Computed values

When the (100) surface of LaIrAl3 (I4mm) (6.4 Å film) is calculated with r2SCAN+D3(BJ), the surface energy is 1.63 J/m2.
We ran GGA-PBEsol on Pb incorporated on the Ti sublattice (Pb$_\text{Ti}$) in O$_5$Ti$_2$V (C2/c, No. 15) (1 in 8) (remark: doubtful: it relaxed to a cell whose proportions differ from the given one's by over 8%) and found that its net spin moment of the cell is 10 μB and its largest spin moment on one atom is 1.616 μB.
We ran HSE on an In$_3$La$_5$(1 0 1) slab (I4/mcm, No. 140) (8.3 Å film) and found that its density of states within about 0.2 eV of the Fermi level is 0.815 states/eV per atom.
When RhTi$_2$ (I4/mmm, No. 139) is calculated with optB86b-vdW, the density of states within about 0.2 eV of the Fermi level is 0.507 states/eV per atom and the mean Fermi velocity is 3.892 10⁵ m/s.
When Cu$_6$LaNi$_6$ (C2/m, No. 12) is calculated with GGA-PBEsol, the density of states within about 0.4 eV of the Fermi level is 0.841 states/eV per atom.
We ran vdW-DF2 on neutral antisite Si on the Ge sublattice (Si$_\text{Ge}$) (next to 1 Si and 3 Sn) in ordered Sn$_{0.5}$Si$_{0.125}$Ge$_{0.375}$ (Pm, No. 6) (32-atom cell, from the pure elements) (remark: doubtful: it includes the strain energy of another functional's geometry) and found that its formation energy is 0.00 eV.
We ran SevenNet-0 (machine-learned potential) on Cr substituting for V in VMo3 (Fm-3m) (1 in 8) and found that its substitution energy is 0.54 eV.
When a Co$_2$MgZr$_3$(1 1 0) slab (P4/mmm, No. 123) (8.6 Å film) is calculated with DFT-LDA, the density of states within about 0.2 eV of the Fermi level is 1.060 states/eV per atom and the largest spin moment on one atom is 0.001 μB.
When Zn substituting for Fe in ScCoFeGe2 (I-4m2) (1 in 5) is calculated with GGA-PBEsol, the substitution energy is 0.65 eV.
We ran PET-OMAD-S (machine-learned potential) on the (100) surface of Sc2Te3 (Fddd) (8.1 Å film) and found that its surface energy is 0.71 J/m2.
We ran GGA-PBEsol on a Cu$_2$GaMg$_3$Y$_3$(10-10) slab (P-62m, No. 189) (6.4 Å film) and found that its computed band gap is 0.00 eV.
When an Au$_4$Pd$_3$Y(1 0 0) slab (I4/mmm, No. 139) (8.1 Å film) is calculated with r²SCAN, the surface energy is 1.20 J/m2.